Crystal	Case	Theory	N–B interatomic distance (4 closest B neighbours) [Å]	Longitudinal force constant ΦL(N–B) for the 4 B atoms nearest to N [eV/Å²]
cubic boron monophosphide	point defect N_P, neutral charge state	GGA-PBEsol	1.70	3.5